First-principles data

In on Ga's site next to Mn on Ga's site in wurtzite GaN [P63mc] (charge 0, spin 2, about Cs symmetry, nucleus: Mn with 4 N at 1.92 to 2.03 Å, part of the defect and with the most spin) was studied in DD-PBE0 on HSE06 geometries (remark: not checked against measurements), where its quadrupole coupling eQVzz/h of ⁵⁵Mn equals 52.0 MHz.
Mn incorporated on the Ge sublattice in tetragonal germanium oxide (charge 0, spin 3/2, about D2h symmetry, nucleus: Mn with 6 O at 1.88 to 1.91 Å, part of the defect and with the most spin) was studied in PBEsol on HSE06 geometries (remark: not checked against measurements), where its quadrupole coupling eQVzz/h of ⁵⁵Mn equals -9.46 MHz.